Computed values

Compound & Case & Functional & Remark & Result \\
\hline
clean Mo(110) & N atom (in H3N2; bonded to H and N, and to 2 Mo of the surface) of the adsorbed product of the step N2H4 → NHNH2* + H* (N2H4 dissociates at a bond to H), coverage 0.89 per nm² & r2SCAN ΔSCF on r2SCAN+rVV10 geometries & the product may have lower forms & BE(N 1s) relative to the Fermi edge with single-line experimental calibration 399.25 eV \\
hydroxyl-covered monoclinic HfO$_2$(-111) with OH densities of 2.3 nm⁻² (terminal) and 2.3 nm⁻² (bridging) & N atom (in C4H11HfN2; bonded to 2 C and Hf, and to Hf of the surface; N-C 1.46 to 1.48 Å, N-Hf 2.15 Å, N-surface Hf 2.27 Å) of the adsorbed product of the step O-Hf(NMe2)3* → O-Hf(NMe2)(NMeCH2)* + HNMe2 (earlier: Hf(NMe2)4 binds at O-H and loses NMe2 as HNMe2), coverage 0.76 per nm² & PBEsol ΔSCF on r2SCAN+rVV10 geometries & its lab check passed, but had no case like this; the product may have lower forms & binding energy E$_b$ of the nitrogen 1s level with respect to the vacuum level of the surface without adsorbates (calibrated to one measured line) 403.01 eV \\